Simulation summary

Task: estimate the HSE06 result for Ru4NiRh3P4 (P-43m).
Answer: polycrystalline longitudinal sound velocity 6.160 km s⁻¹, transverse elastic wave velocity in the polycrystal 2.648 km s⁻¹ and Debye temperature (elastic) 374.6 K

Task: estimate the r²SCAN result for BaSr2Ca2Te5 (C2/m).
Answer: polycrystalline longitudinal sound velocity 3.736 km s⁻¹, transverse elastic wave velocity in the polycrystal 2.185 km s⁻¹ and Debye temperature (elastic) 216.9 K

Q: What does PBEsol give for Ba1 In2 N2 Sr1 (No. 74)?
A: The polycrystalline longitudinal sound velocity is 4.038 km s⁻¹, the transverse elastic wave velocity in the polycrystal is 2.263 km s⁻¹ and the Debye temperature (elastic) is 268.8 K.

Task: estimate the HISS+SOC result for Sr3Be3Sb2AsH3 (R3).
Answer: polycrystalline longitudinal sound velocity 5.003 km s⁻¹, transverse elastic wave velocity in the polycrystal 3.124 km s⁻¹ and Debye temperature (elastic) 390.7 K

Q: What does PET-OMAD-S+D3(BJ) (machine-learned potential) give for SnSi2Ge3N8 (Pm)?
A: The polycrystalline longitudinal sound velocity is 7.082 km s⁻¹, the transverse elastic wave velocity in the polycrystal is 3.760 km s⁻¹ and the Debye temperature (elastic) is 544.5 K.

Q: What does PBEsol give for Al1 Ga1 Li2 S3 Se1 (No. 1)?
A: The polycrystalline longitudinal sound velocity is 4.979 km s⁻¹, the transverse elastic wave velocity in the polycrystal is 2.642 km s⁻¹ and the Debye temperature (elastic) is 321.7 K.

Task: estimate the PBEsol result for Ag1 Be1 Cu1 S4 Si1 (No. 82).
Answer: polycrystalline longitudinal sound velocity 5.728 km s⁻¹, transverse elastic wave velocity in the polycrystal 2.874 km s⁻¹ and Debye temperature (elastic) 370.1 K

Q: What does PBEsol give for HfTaV (Imma)?
A: The polycrystalline longitudinal sound velocity is 3.817 km s⁻¹, the transverse elastic wave velocity in the polycrystal is 1.286 km s⁻¹ and the Debye temperature (elastic) is 167.6 K.

Q: What does PET-MAD-S 1.6 (machine-learned potential) give for HfAgCuIn (F-43m)?
A: The polycrystalline longitudinal sound velocity is 3.875 km s⁻¹, the transverse elastic wave velocity in the polycrystal is 1.870 km s⁻¹ and the Debye temperature (elastic) is 241.0 K.

Q: What does PBEsol give for HfNbRuZn (I4/mmm)?
A: The polycrystalline longitudinal sound velocity is 4.620 km s⁻¹, the transverse elastic wave velocity in the polycrystal is 2.112 km s⁻¹ and the Debye temperature (elastic) is 279.5 K.

Task: estimate the PET-OMat-S (machine-learned potential) result for Au1 Cu1 Mg1 Y1 (No. 216).
Answer: polycrystalline longitudinal sound velocity 3.369 km s⁻¹, transverse elastic wave velocity in the polycrystal 1.120 km s⁻¹ and Debye temperature (elastic) 140.4 K

Q: What does PET-OMat-S (machine-learned potential) give for Bi4 Pd3 Pt1 Y4 (No. 215)?
A: The polycrystalline longitudinal sound velocity is 3.735 km s⁻¹, the transverse elastic wave velocity in the polycrystal is 2.070 km s⁻¹ and the Debye temperature (elastic) is 233.2 K.

Task: estimate the AM05 result for Ag1 Ca1 P1 Sr1 (No. 216).
Answer: polycrystalline longitudinal sound velocity 4.226 km s⁻¹, transverse elastic wave velocity in the polycrystal 2.404 km s⁻¹ and Debye temperature (elastic) 274.9 K

Q: What does PET-OMat-S (machine-learned potential) give for Au3 Rh1 (No. 221)?
A: The polycrystalline longitudinal sound velocity is 3.278 km s⁻¹, the transverse elastic wave velocity in the polycrystal is 1.139 km s⁻¹ and the Debye temperature (elastic) is 150.2 K.

Task: estimate the PBEsol result for Ta1 W5 (No. 65).
Answer: polycrystalline longitudinal sound velocity 5.088 km s⁻¹, transverse elastic wave velocity in the polycrystal 2.730 km s⁻¹ and Debye temperature (elastic) 360.6 K

Q: What does MACE-MPA-0 (machine-learned potential) give for O12 Pb1 Sr4 Zr3 (No. 229)?
A: The polycrystalline longitudinal sound velocity is 6.598 km s⁻¹, the transverse elastic wave velocity in the polycrystal is 3.707 km s⁻¹ and the Debye temperature (elastic) is 497.9 K.

Task: estimate the HSE06 result for Al1 In1 Zr8 (No. 83).
Answer: polycrystalline longitudinal sound velocity 4.850 km s⁻¹, transverse elastic wave velocity in the polycrystal 2.590 km s⁻¹ and Debye temperature (elastic) 306.2 K

Task: estimate the PBEsol result for Mo1 Nb3 W2 (No. 38).
Answer: polycrystalline longitudinal sound velocity 5.363 km s⁻¹, transverse elastic wave velocity in the polycrystal 2.631 km s⁻¹ and Debye temperature (elastic) 346.4 K

Q: What does PBEsol give for Al4 In1 P5 (No. 44)?
A: The polycrystalline longitudinal sound velocity is 6.887 km s⁻¹, the transverse elastic wave velocity in the polycrystal is 3.809 km s⁻¹ and the Debye temperature (elastic) is 455.6 K.

Q: What does PBEsol give for Hf3 Sn2 Ti1 Zr2 (No. 69)?
A: The polycrystalline longitudinal sound velocity is 4.100 km s⁻¹, the transverse elastic wave velocity in the polycrystal is 2.018 km s⁻¹ and the Debye temperature (elastic) is 246.2 K.

Q: What does PET-OMat-S (machine-learned potential) give for Ge1 Ir1 Li1 Zr1 (No. 216)?
A: The polycrystalline longitudinal sound velocity is 4.943 km s⁻¹, the transverse elastic wave velocity in the polycrystal is 2.641 km s⁻¹ and the Debye temperature (elastic) is 352.2 K.

Task: estimate the PET-OMAD-S (machine-learned potential) result for Cu1 Mg1 Pt1 Sc1 (No. 216).
Answer: polycrystalline longitudinal sound velocity 4.360 km s⁻¹, transverse elastic wave velocity in the polycrystal 2.155 km s⁻¹ and Debye temperature (elastic) 285.7 K

Q: What does PET-OMAD-S (machine-learned potential) give for Ag3 Te4 V1 (No. 215)?
A: The polycrystalline longitudinal sound velocity is 1.850 km s⁻¹, the transverse elastic wave velocity in the polycrystal is 0.861 km s⁻¹ and the Debye temperature (elastic) is 90.94 K.

Q: What does PBEsol give for Ba2 Cu3 O6 Sr1 (No. 12)?
A: The polycrystalline longitudinal sound velocity is 5.588 km s⁻¹, the transverse elastic wave velocity in the polycrystal is 3.150 km s⁻¹ and the Debye temperature (elastic) is 431.5 K.